r2SCAN+rVV10 run on freestanding (110)-oriented monoclinic HfO2 (P21/c) thin film with a thickness of 8 cation layers, each surface carrying 2 added H2O per 38 Å² (remark: not checked against measurements; sensitive to the arrangement of H; the k-mesh can miss a band edge) finished: ionisation energy I (mean of top and bottom faces) = 5.75 eV, electron affinity averaged over both surfaces = 1.08 eV, theoretical electronic band gap (counting any surface states) = 4.67 eV
LC-ωPBE-D3(BJ)/SMD//B3LYP-D4 run on aqueous oxidation of the Si-B bond of Si(OH)3-BH3⁻ (a cluster model of boron-doped silicon) by peracetic acid, +3 explicit H2O, 1 M etchant, 1-step oxidation (remark: this method missed its lab check; the change with temperature is unreliable) finished: log10 of the reaction rate per bond in 1/s from the Eyring equation at 80 °C with 1 M etchant = -7.9
rev-vdW-DF2 run on solid phase of AsI3, molecular solid, space group: R-3, formula units per primitive cell: 2 (remark: this method missed its lab check on differences between like compounds; probably too high, as the crystal has no thermal expansion or disorder; the crystal's bond lengths may be wrong, to judge by measurements; the crystal's vibrations may need more k-points) finished: entropy change on sublimation at 298 K and 1 bar = 185 J/(mol K)
transition-state theory on r2SCAN+rVV10 run on Pt (111), bare, reaction Mo(cht)(CO)3 → Mo(cht)(CO)2* + CO* (Mo(cht)(CO)3 = tricarbonyl(cycloheptatriene)molybdenum), 1.07 nm² surface unit cell, gas-phase pressure of 10 Pa (remark: this method missed its lab check on sticking probabilities; a lower, reacted state exists; crowded by its periodic images; its electronic state is in doubt; the adsorbed molecule has a nearly broken bond) finished: log10 of the first-order pre-exponential factor for reaction of the adsorbed species in s⁻¹ at 250 °C = 14.0, log10 of the first-order rate constant for reaction of the adsorbed species, in s⁻¹, at 250 °C = 8.0
ωB97M-V//ωB97X-D3(BJ) run on gas-phase dissociative ionization e⁻ + NbEtCl4 → NbEtCl3⁺ + Cl + 2 e⁻ (remark: not checked against measurements) finished: 0 K thermochemical limit for the reaction = 10.41 eV
r2SCAN meta-GGA run on amorphous In-Ga-O with In:Ga = 1:5, O atom (bonded to 4 Ga; 2.69 Å from the defect) at interstitial H (charge +1; as a hydroxyl; nearest metals In at 2.4 Å, Ga at 2.5 Å, In at 2.6 Å, Ga at 3.0 Å and Ga at 3.4 Å) (remark: not checked against measurements; a learned potential made the glass; without the cell's charged background, about 0.2 eV higher per unit of positive charge; with the core hole its sign may differ) finished: O 1s binding energy shift in the initial-state approximation, relative to the O mean in the pristine film = -0.20 eV, initial-state oxygen 1s core-electron binding energy minus that of the same atom without the defect = 0.08 eV
ωB97M-V/SMD//B3LYP-D4 run on aqueous cleavage of the Si-O bond of Si(OH)-O at a corner of the cage Si4O6, whose other corners bear H (a cluster model of SiO2) by HF, 3 additional explicit water molecules, 1 M etchant, associative mechanism (remark: this method missed its lab check) finished: electronic energy of the pre-reaction complex with respect to the separated reactants = -27.1 kJ/mol, ΔE_elec of TS1 (Si-F formation) vs. separated reactants = -13.2 kJ/mol, electronic energy ΔE of the addition intermediate referenced to the free reactants = -43.2 kJ/mol, relative electronic energy of transition state 2 (Si-O scission and H transfer, separated reactants as zero) = -31.8 kJ/mol, electronic energy of the post-reaction complex with respect to the separated reactants = -114.2 kJ/mol
DFT (PBEsol) run on Σ59 (7-13)[11-2] symmetric tilt grain boundary in diamond-cubic Si (remark: not checked against measurements) finished: E_GB = 0.654 J/m2
one-shot HSE06 on r2SCAN+rVV10 orbitals and geometries run on unsupported (112) nanosheet comprising 4 cationic layers of t-Hf0.5Zr0.5O2 (P42/nmc), clean slab, Hf and Zr on alternating planes, indexed to a 3.6 × 3.6 × 5.2 Å bulk cell (remark: not checked against measurements; the film left that phase as it relaxed, and what it became depends on the search) finished: surface excess energy per unit area relative to the parent crystal, averaged over both sides = 1.325 J/m2, E_rel (reference: bulk monoclinic P21/c) = 884.3 meV per cation
HISS run on α-quartz SiO2 (P3221), Pd on Si's site, net spin 2 μB at charge 0 and 1 μB at charge -1, in a metastable form at charge 0 (remark: a lower state was found) finished: generalised configuration coordinate offset ΔQ between the 0 and -1 charge states = 3.76 amu^½ Å, maximum atomic displacement between charge states 0 and -1 = 0.30 Å
r2SCAN+rVV10 run on hydroxyl-terminated α-Al2O3(0001) at a bridging OH coverage of 15.3 nm⁻², surface O atom (bonded to H and 2 Al; accepting an H bond from O; level with the surface's top heavy atom; one of 21 alike) finished: internuclear distance of the oxygen-hydrogen bond = 0.96 Å, length of the shortest oxygen–aluminum bond = 1.83 Å, largest bond length d(O–Al) = 1.94 Å, r(H···A) as hydrogen-bond acceptor from O–H = 2.12 Å
PBE0-D3(BJ) run on gaseous PbCl (remark: spin-orbit coupling is treated only roughly) finished: μ = 3.51 D, HOMO energy level = -4.86 eV, theoretical H-L gap = 1.76 eV, ZPE = 1.9 kJ/mol, standard molar entropy at 298 K = 261 J/(mol K), harmonic IR peak position of the most intense band = 312 cm⁻¹
ωB97M-V//ωB97X-D3(BJ) run on dissociative electron attachment to gas-phase SbHF yielding SbH⁻ + F (remark: not checked against measurements) finished: 0 K thermochemical limit for the reaction = 2.95 eV
ωB97M-V/SMD//B3LYP-D4 with no outer waters run on aqueous conversion of [Ce(C2O4)2(H2O)4]⁻ (dodecahedral, doublet, ligand bound by 4 carboxyl O) to [Ce(C2O4)2(H2O)3]⁻ (capped octahedral, doublet, ligand bound by 4 carboxyl O), balanced by liquid water; ligand, in any protonation state: oxalate (remark: not checked against measurements) finished: ΔG° at 25 °C = 2.0 kJ/mol
PBEsol on r2SCAN+rVV10 geometries run on La in place of Hf paired with a vacancy of O at the 180° domain wall on (010) in polar orthorhombic (Pca21) HfO2, with the tetragonal pattern reversed and the polar layers in register, which is locally Pbca, charge +1, defect at (0, 0, 0) and (0.25, -0.25, 0.25) of the non-polar parent's cell, 3-fold O site, one defect per 53 Å² of wall, wall moving with oxygen crossing the cation plane (remark: not checked against measurements) finished: barrier to domain-wall motion in the defect-free reference, same wall area = 0.806 eV
r2SCAN+rVV10 run on single Ca atom on freestanding pristine monolayer 1T-TiS2, transition state for permeation through the layer finished: out-of-plane distance from the center plane of the sheet = 0.06 Å, Bader partial charge of calcium = 1.41 e, Hirshfeld atomic spin moment, Ca = 0.00 μB, total magnetic moment = 0.01 μB, distance of closest approach between Ca and S atoms = 2.66 Å, distance of closest approach between Ca and Ti atoms = 2.69 Å
rev-vdW-DF2 run on reaction Co(iPr-amd)* → Co* + iPr-amd* on Si-terminated CoSi2(111), iPr-amd: N,N'-diisopropylacetamidinate (remark: the saddle has no imaginary mode on a rigid slab) finished: TS Co···N distance (bond cleavage) = 2.51 Å, net atomic Bader charges summed over the adsorbate in the transition state = -0.87 e, zero-point energy contribution to the forward activation barrier = -0.02 eV
scalar-relativistic PBE0 run on neutral Rb atom interacting with a neutral Mo atom in vacuum, lowest-energy state found, zero impact parameter, as a function of c.m. collision energy (remark: not checked against measurements) finished: closest-approach distance at 1 eV = 2.411 Å, closest-approach distance at 3 eV = 2.101 Å, closest-approach distance at 10 eV = 1.749 Å, closest-approach distance at 30 eV = 1.465 Å, closest-approach distance at 100 eV = 1.164 Å, closest-approach distance at 300 eV = 0.907 Å
LAK on r2SCAN geometries run on non-crystalline In–Ga–Zn oxide with [In]:[Ga]:[Zn] = 2:1:1, O atom (bonded to 2 In, 1 Ga and 1 Zn at 1.85 to 2.27 Å), pristine, quenched model 7 (remark: such values missed their lab check; a learned potential made the glass) finished: ¹⁷O quadrupole coupling constant (C_Q) = 1.13 MHz
RPBE run on S substituting for Ti at the coincidence interface of C54 TiSi2(001) with Ti-terminated TiN(111), area per solute 1.38 nm², commensurate at 7:19 surface cells, twist angle of 4.2°, in-plane strains of -3.1% and -3.6% in TiN, lattice axes labelled a < b < c (remark: the same calculation in r2SCAN missed its lab check; an idealized interface, with no sites tried inside the TiN; the host has moments that may be an artifact; the interface was relaxed in a higher electronic state; the conductor would break within itself first) finished: ΔW_sep per solute atom (Rice-Wang), solute on the TiSi2 fracture surface, negative for embrittlement = -2.07 eV
HSE06 on r2SCAN geometries run on non-crystalline In–Ga–Zn oxide with [In]:[Ga]:[Zn] = 1:2:1, Zn atom (bonded to 4 O at 1.93 to 2.06 Å), pristine, quenched model 1 (remark: such values missed their lab check; a learned potential made the glass) finished: C_Q(⁶⁷Zn) = -21.7 MHz
optB88-vdW//rev-vdW-DF2 run on elementary step SiBr2* + * → SiBr* + Br* on tetragonal WSi2(112) with Si termination (remark: the same calculation in rev-vdW-DF2 missed its lab check) finished: E_a from the adsorbed reactant = 0.18 eV, apparent activation energy relative to the gas-phase reactant = -2.07 eV
r2SCAN (VASP) run on GaAs (F-43m), interstitial H at the intrinsic stacking fault on (111), charge +1, relative to its lowest site in the bulk on the polar fault's lower-energy side (remark: not checked against measurements; uncertain by about 0.005 eV from the potential step across the fault) finished: relative energy of the site adjacent to 1 arsenic atoms at a distance of 0.0 Å from the middle of the fault = -0.020 eV, relative defect energy ΔE at a site neighbouring 1 As, 1.2 Å from the fault mid-plane on the anion-face side = 0.370 eV, relative defect energy ΔE at a site neighbouring 1 As, 1.6 Å from the fault mid-plane on the anion-face side = -0.035 eV, site energy at 1.7 Å from the fault center toward the cation face, next to 1 As = -0.051 eV, site energy at 3.2 Å from the fault center toward the cation face, next to 1 As = -0.004 eV, relative defect energy ΔE at a site neighbouring 1 As, 3.3 Å from the fault mid-plane on the anion-face side = -0.012 eV
ωB97M-V//r2SCAN+rVV10 run on LiF bulk (Fm-3m), etch reaction LiF(s) + 2 pyridine(g) → LiF(py)2(g) (py = pyridine) (remark: only r2SCAN+rVV10 has a lab check's verdict) finished: energy of the overall reaction per atom removed = 1.19 eV